When an N dangling bond (backed by two Ga and one Al) with added F near the interface of Al2O3 on Al0.25Ga0.75N(0001) (1.3 Å into the Al0.25Ga0.75N from interface 2, the N face, (000-1), of Al0.25Ga0.75N against Al2O3) is calculated with DFT-r2SCAN (remark: one site in one model; a lower structure may be missing; the passivant doesn't stay bonded at the defect; the defect moves or rebonds away from this site; the same calculation in HSE06 missed its lab check), the transition level above valence band of Al0.25Ga0.75N (0/-1) is 0.61 eV and the transition level above valence band of Al0.25Ga0.75N (-1/-2) is 1.55 eV. When a vacant Al site near the interface of SiO2 on both polar faces of Al0.25Ga0.75N (depth 1.4 Å in Al0.25Ga0.75N, interface 2 = N-polar (000-1) Al0.25Ga0.75N meeting SiO2, 4 N nearest neighbours) is calculated with HISS (remark: one site in one model; the defect moves or rebonds away from this site; includes a wider rearrangement of the stack; the same calculation in HSE06 missed its lab check), the transition level above valence band of Al0.25Ga0.75N (+4/+3) is 0.03 eV, the transition level above valence band of Al0.25Ga0.75N (+1/0) is 2.13 eV and the transition level above valence band of Al0.25Ga0.75N (0/-1) is 2.17 eV. When a complex of one nitrogen vacancy and 2 hydrogen atoms near the interface of Si3N4 on the polar surfaces of Al0.25Ga0.75N (1.2 Å deep in a-Si3N4 beyond interface no. 1 (metal-polar Al0.25Ga0.75N(0001))) is calculated with DFT-HSE06 (remark: one site in one model; the defect moves or rebonds away from this site; this method missed its lab check), the transition level above valence band of Al0.25Ga0.75N (+3/+1) is 1.51 eV.